r2SCAN+U predicts that Mo4GaLiO8 (space group F-43m) has a net magnetic moment of 0.00 μB/atom.
r2SCAN+rVV10 predicts that Sn2TiO4 (space group P4_2/mbc) has a net magnetic moment of 0.00 μB/atom.
revTPSS predicts that NiZnAs (space group F-43m) has a net magnetic moment of 0.00 μB/atom.
HSE06+D3 predicts that Al2GeSe (space group I-42d) has a net magnetic moment of 0.00 μB/atom.
r2SCAN+U gives Sr17Ti14O45 (space group Amm2) a net magnetic moment of 0.00 μB/atom.
r2SCAN+rVV10 predicts that W11Na4Si18 (space group P4/nmm) (remark: the magnetic order is undecided) has a net magnetic moment of 0.04 μB/atom.
r2SCAN+rVV10 predicts that Bi2PbTe7 (space group P-3m1) has a net magnetic moment of 0.00 μB/atom.
DFT-r2SCAN gives YbV31C31H (space group C2/m) a net magnetic moment of 0.00 μB/atom.
DFT-r2SCAN predicts that Ir2Ca5ICl (space group I4/mcm) has a net magnetic moment of 0.00 μB/atom.
DFT-r2SCAN predicts that V2Hf3Si3 (space group P6_3/mcm) has a net magnetic moment of 0.00 μB/atom.
DFT-HSE06 gives niobium(V) oxide (space group Pmmn) a net magnetic moment of 0.00 μB/atom.
DFT-r2SCAN predicts that Rh4PbO8 (space group R-3m) has a net magnetic moment of 0.00 μB/atom.
r2SCAN+rVV10 gives GeAsSe (space group Pnna) a net magnetic moment of 0.00 μB/atom.
DFT-HSE06 gives TaOI2 (space group Pmmn) a net magnetic moment of 0.00 μB/atom.
DFT-r2SCAN gives Zr3Ge4SbTe (space group Amm2) a net magnetic moment of 0.00 μB/atom.
DFT-r2SCAN gives PdHf8Ge3AsTe8 (space group R-3m) a net magnetic moment of 0.00 μB/atom.
r2SCANh predicts that Heusler SnHfRu2 (space group Fm-3m) has a net magnetic moment of 0.00 μB/atom.
r2SCAN+rVV10 gives Sn16In31MoSbTe15 (space group P1) a net magnetic moment of 0.00 μB/atom.
r2SCAN+U gives Ba2CeN2 (space group R-3m) a net magnetic moment of 0.00 μB/atom.
HSE06+D3 predicts that HgAg2GeSe3S (space group Cm) has a net magnetic moment of 0.00 μB/atom.
r2SCAN+U predicts that Cr4Sb2O9 (space group C2/c) has a net magnetic moment of 0.00 μB/atom.
r2SCAN+rVV10 gives Cu2ThAs2 (space group Pnma) a net magnetic moment of 0.00 μB/atom.
DFT-HSE06 predicts that Bi7La8IO32 (space group P1) has a net magnetic moment of 0.00 μB/atom.
r2SCAN+rVV10 gives BiLa3O2S4 (space group P2_1/m) a net magnetic moment of 0.00 μB/atom.